DFT results

Calculations on a randomly mixed alloy of Al$_{3.467}$Sb$_{0.533}$C$_3$ (R$\bar{3}$m) with DFT-r2SCAN (remark: The cell didn't keep the structure that is given, since its atoms moved up to 1.2 Å from their sites, so its values are those of a distorted form) yield an E$_{mix}$ of 92.8 meV per atom, a regular-solution coefficient of the mixing energy of 1.405 eV per shared site, a density ρ of 3.65 g/cm³ and an excess volume relative to Vegard's law of 1.8 %. Calculations on a randomly mixed alloy of Lu$_{1.75}$Gd$_{0.25}$O$_3$ (Ia$\bar{3}$) with DFT-r2SCAN yield an E$_{mix}$ of 4.2 meV per atom, a regular-solution coefficient of the mixing energy of 0.096 eV per shared site, a total spin moment per atom of 0.00 μB per atom, a density ρ of 9.26 g/cm³ and an excess volume relative to Vegard's law of 0.0 %. Calculations on a randomly mixed alloy of HfRh$_{0.733}$Co$_{0.267}$ (Pm$\bar{3}$m) with DFT-r2SCAN yield an E$_{mix}$ of 1.1 meV per atom, a regular-solution coefficient of the mixing energy of 0.012 eV per shared site, a total spin moment per atom of 0.22 μB per atom, a density ρ of 13.21 g/cm³ and an excess volume relative to Vegard's law of 0.5 %. With DFT-r2SCAN, we obtain for a randomly mixed alloy of BN$_{0.969}$P$_{0.031}$ (F$\bar{4}$3m) an E$_{mix}$ of 79.6 meV per atom, a regular-solution coefficient of the mixing energy of 5.335 eV per shared site, a density ρ of 3.48 g/cm³ and an excess volume relative to Vegard's law of 0.4 %. Calculations on a randomly mixed alloy of CaRu$_{0.25}$Rh$_{0.75}$O$_3$ (Pnma) with DFT-r2SCAN yield an E$_{mix}$ of -19.4 meV per atom, a regular-solution coefficient of the mixing energy of -0.517 eV per shared site, a total spin moment per atom of 0.25 μB per atom, a density ρ of 5.60 g/cm³ and an excess volume relative to Vegard's law of 0.2 %. Calculations on a randomly mixed alloy of CdSn$_{0.5}$Ge$_{0.5}$As$_2$ (I$\bar{4}$2d) with r2SCAN+rVV10 yield an E$_{mix}$ of 5.6 meV per atom, a regular-solution coefficient of the mixing energy of 0.090 eV per shared site, a density ρ of 5.62 g/cm³ and an excess volume relative to Vegard's law of 0.0 %. Calculations on a randomly mixed alloy of Bi$_{1.5}$As$_{0.5}$S$_3$ (Pnma) with r2SCAN+rVV10 yield an E$_{mix}$ of 0.6 meV per atom, a regular-solution coefficient of the mixing energy of 0.008 eV per shared site, a density ρ of 6.02 g/cm³ and an excess volume relative to Vegard's law of 1.5 %. Calculations on a random alloy of InTa0.25Nb0.75O4 (P2/c) with DFT-r2SCAN yield an E$_{mix}$ of -0.1 meV per atom, a regular-solution coefficient of the mixing energy of -0.003 eV per shared site, a density ρ of 6.72 g/cm³ and an excess volume relative to Vegard's law of 0.0 %. With DFT-r2SCAN, we obtain for a random alloy of SnO1.262S0.738 (P42/mnm) (remark: The cell didn't keep the structure that is given, since its atoms moved up to 1.6 Å from their sites, so its values are those of a distorted form) an E$_{mix}$ of 197.8 meV per atom, a regular-solution coefficient of the mixing energy of 1.274 eV per shared site, a density ρ of 5.43 g/cm³ and an excess volume relative to Vegard's law of 5.5 %. With DFT-r2SCAN, we obtain for a randomly mixed alloy of Nb$_{0.75}$Au$_{0.25}$ (Im$\bar{3}$m) an E$_{mix}$ of -57.7 meV per atom, a regular-solution coefficient of the mixing energy of -0.308 eV per shared site, a density ρ of 11.1 g/cm³ and an excess volume relative to Vegard's law of -0.7 %. With r2SCAN+rVV10, we obtain for a randomly mixed alloy of Hf$_{0.9}$Ti$_{0.1}$S$_3$ (P2$_1$/m) an E$_{mix}$ of 2.2 meV per atom, a regular-solution coefficient of the mixing energy of 0.097 eV per shared site, a density ρ of 5.36 g/cm³ and an excess volume relative to Vegard's law of 0.1 %. Calculations on a randomly mixed alloy of Lu$_{0.5}$Dy$_{1.5}$O$_3$ (Ia$\bar{3}$) with DFT-r2SCAN yield an E$_{mix}$ of 2.0 meV per atom, a regular-solution coefficient of the mixing energy of 0.027 eV per shared site, a density ρ of 8.61 g/cm³ and an excess volume relative to Vegard's law of 0.0 %. With r2SCAN+rVV10, we obtain for a randomly mixed alloy of Hg$_{0.486}$Zn$_{0.514}$Te (F$\bar{4}$3m) an E$_{mix}$ of 8.8 meV per atom, a regular-solution coefficient of the mixing energy of 0.070 eV per shared site, a density ρ of 6.90 g/cm³ and an excess volume relative to Vegard's law of -0.4 %. With DFT-r2SCAN, we obtain for a random alloy of Y1.3Sc0.7Si2O7 (C2/m) (remark: The cell didn't keep the structure that is given, since the atoms of one kind of site moved 0.11 Å together, so its values are those of a distorted form) an E$_{mix}$ of 5.7 meV per atom, a regular-solution coefficient of the mixing energy of 0.138 eV per shared site, a density ρ of 3.83 g/cm³ and an excess volume relative to Vegard's law of -0.4 %. Calculations on a randomly mixed alloy of Fe$_{0.492}$Pt$_{0.508}$ (Fm$\bar{3}$m) with DFT-r2SCAN yield an E$_{mix}$ of -276.1 meV per atom, a regular-solution coefficient of the mixing energy of -1.105 eV per shared site, a total spin moment per atom of 1.71 μB per atom, a density ρ of 14.99 g/cm³ and an excess volume relative to Vegard's law of 2.5 %. Calculations on a random alloy of Hf0.75Y0.25IrGe (Pnma) with DFT-r2SCAN yield an E$_{mix}$ of 17.3 meV per atom, a regular-solution coefficient of the mixing energy of 0.277 eV per shared site, a density ρ of 13.75 g/cm³ and an excess volume relative to Vegard's law of -0.2 %. Calculations on a randomly mixed alloy of Fe$_{0.25}$Mn$_{0.75}$Pd (P4/mmm) with DFT-r2SCAN yield an E$_{mix}$ of 44.5 meV per atom, a regular-solution coefficient of the mixing energy of 0.474 eV per shared site, a density ρ of 9.24 g/cm³ and an excess volume relative to Vegard's law of 0.5 %. Calculations on a randomly mixed alloy of Cr$_{0.5}$Mn$_{0.5}$B$_4$ (Pnnm) with DFT-r2SCAN yield an E$_{mix}$ of 2.0 meV per atom, a regular-solution coefficient of the mixing energy of 0.039 eV per shared site, a total spin moment per atom of 0.00 μB per atom, a density ρ of 4.43 g/cm³ and an excess volume relative to Vegard's law of 0.0 %. With DFT-r2SCAN, we obtain for a randomly mixed alloy of Zn$_{0.875}$Mg$_{0.125}$Al$_2$O$_4$ (Fd$\bar{3}$m) an E$_{mix}$ of -0.4 meV per atom, a regular-solution coefficient of the mixing energy of -0.023 eV per shared site, a density ρ of 4.49 g/cm³ and an excess volume relative to Vegard's law of 0.0 %. Calculations on a random alloy of Y2.25La0.75Ru (Pnma) with DFT-r2SCAN (remark: The cell didn't keep the structure that is given, since the atoms of one kind of site moved 0.22 Å together, so its values are those of a distorted form) yield an E$_{mix}$ of 9.8 meV per atom, a regular-solution coefficient of the mixing energy of 0.070 eV per shared site, a density ρ of 6.00 g/cm³ and an excess volume relative to Vegard's law of 0.6 %. With r2SCAN+rVV10, we obtain for a randomly mixed alloy of PbSe$_{0.622}$S$_{0.378}$ (Fm$\bar{3}$m) an E$_{mix}$ of 5.2 meV per atom, a regular-solution coefficient of the mixing energy of 0.044 eV per shared site, a density ρ of 7.99 g/cm³ and an excess volume relative to Vegard's law of 0.1 %. With DFT-r2SCAN, we obtain for a randomly mixed alloy of Cu$_{0.625}$Ag$_{0.375}$AlS$_2$ (I$\bar{4}$2d) an E$_{mix}$ of 13.0 meV per atom, a regular-solution coefficient of the mixing energy of 0.221 eV per shared site, a density ρ of 3.67 g/cm³ and an excess volume relative to Vegard's law of -0.2 %. Calculations on a randomly mixed alloy of SrMo$_{0.25}$Fe$_{0.75}$O$_3$ (P4/mmm) with r2SCAN+U yield an E$_{mix}$ of -112.5 meV per atom, a regular-solution coefficient of the mixing energy of -3.000 eV per shared site, a total spin moment per atom of 0.00 μB per atom, a density ρ of 5.54 g/cm³ and an excess volume relative to Vegard's law of 2.6 %. Calculations on a randomly mixed alloy of YV$_{0.25}$Co$_{0.75}$O$_3$ (Pnma) with r2SCAN+U yield an E$_{mix}$ of -31.6 meV per atom, a regular-solution coefficient of the mixing energy of -0.842 eV per shared site, a total spin moment per atom of 0.18 μB per atom, a density ρ of 6.01 g/cm³ and an excess volume relative to Vegard's law of 2.0 %. Calculations on a random alloy of Sc2S2.25Se0.75 (Fddd) with DFT-r2SCAN yield an E$_{mix}$ of 5.2 meV per atom, a regular-solution coefficient of the mixing energy of 0.046 eV per shared site, a density ρ of 3.33 g/cm³ and an excess volume relative to Vegard's law of 0.0 %. Calculations on a randomly mixed alloy of LaTi$_{0.375}$Y$_{0.625}$O$_3$ (Pnma) with r2SCAN+U yield an E$_{mix}$ of 25.9 meV per atom, a regular-solution coefficient of the mixing energy of 0.553 eV per shared site, a density ρ of 6.05 g/cm³ and an excess volume relative to Vegard's law of 0.4 %. Calculations on a randomly mixed alloy of Ag$_{0.9}$Cu$_{0.1}$AlO$_2$ (R$\bar{3}$m) with DFT-r2SCAN yield an E$_{mix}$ of 4.3 meV per atom, a regular-solution coefficient of the mixing energy of 0.190 eV per shared site, a density ρ of 6.19 g/cm³ and an excess volume relative to Vegard's law of 0.0 %. Calculations on a randomly mixed alloy of Ni$_{0.75}$Fe$_{2.25}$Ge (Pm$\bar{3}$m) with DFT-r2SCAN yield an E$_{mix}$ of 39.8 meV per atom, a regular-solution coefficient of the mixing energy of 0.283 eV per shared site, a total spin moment per atom of 1.53 μB per atom, a density ρ of 8.35 g/cm³ and an excess volume relative to Vegard's law of 0.7 %. Calculations on a randomly mixed alloy of ScS$_{0.233}$As$_{0.767}$ (Fm$\bar{3}$m) with DFT-r2SCAN yield an E$_{mix}$ of -26.0 meV per atom, a regular-solution coefficient of the mixing energy of -0.291 eV per shared site, a density ρ of 4.59 g/cm³ and an excess volume relative to Vegard's law of 0.3 %. Calculations on a randomly mixed alloy of SrZr$_{0.75}$Sn$_{0.25}$O$_3$ (I4/mcm) with DFT-r2SCAN (remark: The cell didn't keep the structure that is given, since the atoms of one kind of site moved 0.35 Å together, so its values are those of a distorted form) yield an E$_{mix}$ of -11.0 meV per atom, a regular-solution coefficient of the mixing energy of -0.294 eV per shared site, a density ρ of 5.64 g/cm³ and an excess volume relative to Vegard's law of 0.1 %. Calculations on a randomly mixed alloy of GdV$_{0.125}$Al$_{0.875}$O$_3$ (Pnma) with r2SCAN+U yield an E$_{mix}$ of 6.0 meV per atom, a regular-solution coefficient of the mixing energy of 0.275 eV per shared site, a total spin moment per atom of 1.35 μB per atom, a density ρ of 7.42 g/cm³ and an excess volume relative to Vegard's law of 0.2 %. Calculations on a randomly mixed alloy of Ti$_{0.25}$V$_{0.75}$Al$_3$ (I4/mmm) with DFT-r2SCAN yield an E$_{mix}$ of 6.5 meV per atom, a regular-solution coefficient of the mixing energy of 0.138 eV per shared site, a density ρ of 3.69 g/cm³ and an excess volume relative to Vegard's law of 0.0 %.